MgZnO$_{2}$ [P4/nmm], under 1.5 GPa pressure
functional: DFT-r2SCAN
relative volume change: -0.808 %

WFe2Ni [P4/mmm], at 7.5 GPa
functional: DFT-r2SCAN
relative volume change: -2.999 %

In3Ga5Se5S3 [P3m1], at 1 GPa
functional: r2SCAN+D3(BJ)
relative volume change: -3.181 %

Al2NP [R3m], at 7.5 GPa
functional: DFT-r2SCAN
relative volume change: -5.368 %

MgZnSe$_{2}$ [P$\bar{4}$m2], under 1 GPa pressure
functional: DFT-r2SCAN
relative volume change: -1.641 %

GaAlN$_{2}$ [P4/mmm], under 12 GPa pressure
functional: DFT-r2SCAN
relative volume change: -4.083 %

Si$_{5}$C [P3m1], under 2 GPa pressure
functional: DFT-r2SCAN
relative volume change: -1.828 %

CsNdO$_{2}$ [R$\bar{3}$m], under 8 GPa pressure
functional: DFT-PBEsol
relative volume change: -8.274 %

Fe$_{3}$CoMn$_{2}$ [P4/mmm], under 5 GPa pressure
functional: DFT-PBEsol
remark: doubtful
relative volume change: -2.140 %

Ba$_{2}$CoAuN [P4/mmm], under 1.5 GPa pressure
functional: DFT-r2SCAN
relative volume change: -2.233 %

C$_{2}$H$_{6}$Zn [P2$_{1}$/c], under 2 GPa pressure
functional: HSE06+D3
relative volume change: -15.11 %

MgHf2Au3 [P4/mmm], at 10 GPa
functional: DFT-r2SCAN
relative volume change: -6.956 %

In2Al3N5 [R-3m], at 7.5 GPa
functional: DFT-r2SCAN
relative volume change: -2.960 %

InAl$_{2}$PAs$_{2}$ [I$\bar{4}$m2], under 3 GPa pressure
functional: DFT-r2SCAN
relative volume change: -3.657 %

Ruddlesden–Popper K$_{2}$SrTa$_{2}$O$_{7}$, under 6 GPa pressure
functional: DFT-r2SCAN
relative volume change: -4.722 %

Ru$_{4}$GeSi$_{3}$ [R3], under 2 GPa pressure
functional: DFT-r2SCAN
relative volume change: -0.917 %

CoNiGe$_{4}$ [R$\bar{3}$m], under 7.5 GPa pressure
functional: DFT-r2SCAN
relative volume change: -4.941 %

B$_{2}$NP [P$\bar{4}$m2], under 2 GPa pressure
functional: DFT-r2SCAN
relative volume change: -0.823 %

Ti$_{3}$S$_{3}$Se$_{2}$Te [R3], under 0.5 GPa pressure
functional: r2SCAN+D3(BJ)
relative volume change: -1.495 %

Ga$_{3}$PSb$_{2}$ [P3m1], under 2 GPa pressure
functional: DFT-r2SCAN
relative volume change: -3.037 %

SiGe [P3m1], under 6 GPa pressure
functional: DFT-HSE06
relative volume change: -5.963 %

BaMg$_{2}$N$_{2}$ [P$\bar{3}$m1], under 12 GPa pressure
functional: DFT-r2SCAN
relative volume change: -9.836 %

SnSiGe$_{2}$ [P3m1], under 6 GPa pressure
functional: DFT-r2SCAN
relative volume change: -7.376 %

GaAl$_{2}$P$_{2}$Sb [I$\bar{4}$m2], under 4 GPa pressure
functional: DFT-r2SCAN
relative volume change: -4.684 %